Simulation summary

When hydroxylated anatase TiO₂(001) [4.7 terminal OH nm⁻², 0.8 OH nm⁻² → Cl] (surface area of 1.28 nm² per cell) is calculated with rev-vdW-DF2//r2SCAN+rVV10 (remark: a rebuilt layer, which a real surface needn't reach), the vacuum level offset between the modified and unmodified surfaces (modified minus unmodified), referenced to the bulk-like region of the slab is 0.28 eV.

When an O atom (bonded to 1 In, 1 Ga and 1 Zn; 2.68 Å from the defect) at interstitial H (charge +1; as a hydroxyl; nearest metals Zn at 2.3 Å, Zn at 2.5 Å, In at 2.5 Å, In at 2.6 Å and In at 2.8 Å) in non-crystalline InGaZnO₄ is calculated with DFT (r2SCAN) (remark: such values missed their lab check; a learned potential made the glass), the ¹⁷O quadrupolar coupling constant C_Q is 5.45 MHz and the quadrupolar asymmetry is 0.64.

When the band of the skeletal bend at N bonded to two C and two Hf (mixed with the antisymmetric Hf-N stretch of N bonded to two C and two Hf; skeletal bend at Hf bonded to N and six O; the lower in wavenumber of 2 such; one mode per cell) at the reacting site after the step SiMe3(NMe2) → SiMe3* + NMe2* on bare monoclinic HfO2(-111) (1.3 nm² cell) is calculated with rev-vdW-DF2 (remark: such values missed their lab check in r2SCAN+rVV10; the product may have lower forms; less sure, as it couples to atoms that were held), the harmonic wavenumber is 364 cm^-1.

When the reaction O-H* + Ru(EtCp)2 → O-Ru(EtCp)* + EtCpH (Ru(EtCp)2 = bis(ethylcyclopentadienyl)ruthenium) at a full inhibitor layer of trimethoxy(propyl)silane (bound by Si(nPr)(OMe)3 + H* → SiC5H13O2* + CH4O; 1.6 per nm²), less one molecule per cell, on OH-terminated amorphous Ta₂O₅ (4.7 OH nm⁻²) (A = 1.27 nm² per cell) is calculated with rev-vdW-DF2//r2SCAN+rVV10 (remark: not checked against measurements; from a constrained structure, not a true saddle; one patch of a glass that a learned potential made; the slab has a lower form), the energy of the transition state with respect to the separated reactants is -0.06 eV, the reaction barrier from the adsorbed state is 0.95 eV and the inhibitor-induced shift in transition-state energy (inhibited minus uninhibited surface, each at its best site) is -0.34 eV.

We ran harmonic transition-state theory on rev-vdW-DF2 on the surface reaction CH₃CH₂CH₂_ads → CH₃CHCH₂_ads + H_ads on single-crystal Ru(101̄1) (remark: this method missed its lab check on barriers) and found that its log10(k_f/s⁻¹) at 200 °C is 11.9, its log10(k_f/s⁻¹) at 300 °C is 12.1, its log10(k_f/s⁻¹) at 400 °C is 12.2 and its base-10 logarithm of the per-site reverse rate constant in s⁻¹ at 300 °C and unit coverages is 7.0.

When the point defect Nᵢ in α-quartz SiO₂ (total spin moment of 0 μB in the -1 charge state and 1 μB in the -2 charge state, with a metastable structure in the -1 charge state) is calculated with DFT (r2SCAN) (remark: one charge is never the lowest (negative U); this method missed its lab check), the ε(1-/2-) − E_v is 5.26 eV and the E_c − ε(1-/2-) is 1.35 eV.

When the short-circuited VN/o-ZrO₂/VN heterostructure (polar Pca2_1 phase, N-terminated electrodes, all layers (111)-oriented) (6 cation planes thick, rock-salt VN strained to fit the film, abrupt single-domain model, polarization counted from cubic fluorite, at the interface that the polarization points toward) is calculated with r2SCAN+rVV10 (remark: not checked against measurements; the electrode is strained by up to 6.5%; an electrode reconstructed), the height of the first electrode layer above the film's outermost cations is 3.10 angstrom, the Δz_buckling (first electrode layer) is 2.86 angstrom, the total Bader charge in the interface-side half of the electrode slab is -1.45 e/nm², the Bader atomic charge averaged over the film's outermost O atoms is -1.27 e and the z(outermost O) − z(outermost cations) in the film (z pointing outward) is 1.55 angstrom.

We ran r2SCAN+rVV10 on wurtzite Al0.83Sc0.17N with La on 8.33% of the cation sites (stress-free, one quasi-random Al36Sc8La4N48 cell) and found that its average effective coordination number of Al is 3.9, its average bond length of Al is 1.912 angstrom, its average effective coordination number of La is 4.0, its average bond length of La is 2.312 angstrom, its average effective coordination number of Sc is 3.9 and its average bond length of Sc is 2.081 angstrom.